Simulation summary

| Crystal | System | Theory | Remark | Result |
|---|---|---|---|---|
| interstitial O near the interface of orthorhombic Hf0.5Zr0.5O2(100) on amorphous SiO2 | 0.2 Å into the orthorhombic Hf0.5Zr0.5O2 from interface 1, bonded to 1 Hf + 2 Zr at charge +1, bonded to 1 Hf + 2 Zr at charge -2 | r²SCAN | one site in one model; the defect moves or rebonds away from this site; the same calculation in HSE06 missed its lab check | transition level above valence band of orthorhombic Hf0.5Zr0.5O2 (+1/0) 0.97 eV; transition level above valence band of orthorhombic Hf0.5Zr0.5O2 (0/-2) 1.14 eV |
| V_O near the interface of orthorhombic Hf0.5Zr0.5O2 with its (100) face on amorphous Al2O3 | d = 4.2 Å from interface 1 into a-Al2O3, local coordination 3 × Al | TASK | one site in one model; a metastable level in HSE06; not converged with the cell's size; a lower structure may be missing; the same calculation in HSE06 missed its lab check | transition level above valence band of orthorhombic Hf0.5Zr0.5O2 (+2/+1) 3.84 eV |